Simulation summary

We ran r²SCAN on In replacing Sn (In_Sn) in alpha-tin monoxide (charge state -1) (remark: such values missed their lab check) and found that its initial-state chemical shift of the O 1s binding energy with respect to the defect-free host, averaged over 4 atoms located 2.4 Å from the center of the defect is -0.40 eV.
We ran r2SCAN+rVV10//rev-vdW-DF2 on an adlayer of NH on Ru/Si-terminated CsCl-type RuSi(110) (0.97 nm² cell) (remark: not checked against measurements; the surface itself rearranges) and found that its adlayer formation energy per adsorbate at 10.3/nm², with gaseous NH₃ and H₂ as reference states is -0.09 eV, its adlayer formation energy per adsorbate at 12.3/nm², with gaseous NH₃ and H₂ as reference states is 0.03 eV, its adlayer formation energy per adsorbate at 14.4/nm², with gaseous NH₃ and H₂ as reference states is 0.20 eV and its adlayer formation energy per adsorbate at 16.5/nm², with gaseous NH₃ and H₂ as reference states is 0.35 eV.
When the antiphase boundary on (110) in RuAl in Pm-3m (with a shift of 1/2[1-11], after sliding sideways from the ideal structure, under 3% compressive strain along the plane's normal, counting the work against that constant stress) is calculated with PBEsol on r2SCAN geometries (remark: the same calculation in r2SCAN missed its lab check), the planar fault energy is 789 mJ/m².
We ran ωB97X-D3(BJ) on the gas-phase ligand exchange TiCpCl3 + Al(CH3)3 → Ti(CH3)CpCl2 + Al(CH3)2Cl and found that its entropy of the singlet transition state for step 1 of 2 relative to the separated reactants at 298 K and 1 bar is -215.1 J/(mol K) and its zero-point vibrational energy (ZPVE) of the transition state relative to the separated reactants for singlet step 1 of 2 is 8.4 kJ/mol.
We ran HSE06 on N replacing O (N_O) in MgO (magnesium oxide) (most stable geometry for each charge state) (remark: not checked against measurements) and found that its trace of the relaxation volume tensor for q = +1, EF at the VBM is 4.4 Å3 and its Ω_rel for q = +1 with EF at the conduction-band minimum is 14.8 Å3.
When the dissociation step Br₂* → 2Br* on the Si-terminated t-MoSi₂(112) surface is calculated with rev-vdW-DF2 (remark: not checked against measurements), the reaction energy relative to isolated adsorbed species, without coadsorbate interactions is -2.58 eV.
When wurtzite GaN with Zn on 16.7% of the cation sites and Ti on 16.7% of the cation sites ((0001) film at 0% biaxial strain, one quasi-random Ga32Zn8Ti8N48 cell) is calculated with r2SCAN+rVV10, the volumetric mass density is 5.702 g/cc, the effective polar phonon frequency normal to the c axis is 533 cm⁻¹ and the effective polar phonon frequency along c is 494 cm⁻¹.
We ran DD-r2SCAN on a B–vacancy defect pair (B_Si–V_Ge) in zinc blende Si₀.₅Ge₀.₅ (chemically ordered alloy, total spin moment of 0 μ_B in the -1 charge state and 1 μ_B in the -2 charge state) (remark: the same atoms are lower as another defect; the spin is unsure; the pair isn't bound at some charges) and found that its transition level ε(1−/2−) measured from the VBM is 0.93 eV and its transition level ε(1−/2−) measured down from the CBM is 0.16 eV.
When the etch step (*Ge)SiH2F + H2O(g) → *GeH + SiH2F(OH)(g) (H2O breaking the last Si-Ge back bond) on Ge(111) with a monolayer of H (one on each outermost Ge atom) (simulation cell of 1.25 nm²) is calculated with RPBE//r2SCAN+rVV10 (remark: r2SCAN+rVV10 missed its lab check on barriers), the activation energy Ea with respect to the adsorbed reactant state is 0.97 eV, the TS energy relative to isolated reactants is 1.08 eV, the ΔE‡_rev (adsorbed products → TS) is 1.73 eV and the overall energy barrier (largest increase from any state to a subsequent one, including desorption) is 1.08 eV.
We ran optB88-vdW//rev-vdW-DF2 on the reaction Co(iPr-dad)* → Co* + iPr-dad* on Si-terminated CoSi2(111) (iPr-dad: 1,4-diisopropyl-1,4-diazabutadiene) (remark: this method puts whole depositions too far uphill) and found that its reaction energy relative to isolated adsorbed species, without coadsorbate interactions is 0.16 eV.
When tricarbonyl(trimethylenemethane)ruthenium adsorbed on a full inhibitor layer of pyridine (bound by pyridine → C5H4N* + H*; 3.8 per nm²) on bare TiSi₂ (C54) (001) (A = 1.57 nm² per cell) is calculated with r2SCAN+rVV10 (remark: not checked against measurements; the slab has a lower form), the molecular adsorption energy (negative if bound) is -0.69 eV.
When the reaction NH2(g) + H* → NH3(g) (abstraction by a radical) at a surface Si atom on hydrogen-terminated 4H-SiC(0001) surface (in-plane supercell area of 0.98 nm²) is calculated with transition-state theory on HSE06-D3(BJ)//r2SCAN+rVV10 (remark: r2SCAN+rVV10 missed its lab check on barriers), the log10 reaction rate (s⁻¹ per free site, from the gas, 1 Torr, 1100 °C) is 4.3, the log10 reaction rate (s⁻¹ per free site, from the gas, 1 Torr, 1350 °C) is 4.4 and the log10 reaction rate (s⁻¹ per free site, from the gas, 1 Torr, 1600 °C) is 4.5.